When an isolated pair of neutral F and Te atoms (lowest electronic state found, head-on collision, by centre-of-mass energy) is calculated with scalar-relativistic MP2 (remark: not checked against measurements), the minimum interatomic separation R_min in a collision at 1000 eV is 0.4874 angstrom and the minimum interatomic separation R_min in a collision at 3000 eV is 0.3195 angstrom.

When a free pair of neutral chlorine and calcium atoms (lowest-energy electronic solution found, head-on encounter, energy as ECM) is calculated with scalar-relativistic LDA (remark: not checked against measurements), the minimum interatomic separation R_min in a collision at 1000 eV is 0.457 angstrom and the minimum interatomic separation R_min in a collision at 3000 eV is 0.2967 angstrom.

When a free pair of neutral carbon and chromium atoms (lowest-energy electronic solution found, head-on encounter, energy as ECM) is calculated with scalar-relativistic MP2 (remark: not checked against measurements), the minimum interatomic separation R_min in a collision at 1000 eV is 0.3304 angstrom and the minimum interatomic separation R_min in a collision at 3000 eV is 0.2033 angstrom.

We ran scalar-relativistic LDA on a free pair of neutral cobalt and krypton atoms (lowest-energy electronic solution found, head-on encounter, energy as ECM) (remark: not checked against measurements) and found that its minimum interatomic separation R_min in a collision at 1000 eV is 0.576 angstrom and its minimum interatomic separation R_min in a collision at 3000 eV is 0.3995 angstrom.